DFT results

[r²SCAN+rVV10] orthorhombic CoMnSe2 (space group Pmc2_1, orthorhombic): volumetric mass density = 4.96 g/cm^3, cohesive energy E_c = 4.03 eV/atom
[rev-vdW-DF2] rhombohedral ErHCl (space group R-3m, rhombohedral): formation enthalpy = -1.53 eV/atom
[DFT-r2SCAN] NaMoF4 (space group P21/c): volumetric mass density = 3.86 g/cm^3, decomposition energy ΔE_d (compound minus competing phases) = 8 meV per atom, cohesive energy E_c = 4.45 eV/atom
[the Bethe-Salpeter equation (on r²SCAN's bands, from HSE06's gap)] rhombohedral BaHf(BO3)2 (space group R-3c, rhombohedral), gap: HSE06: energy of the lowest optically active exciton (with E_g from HSE06) = 5.92 eV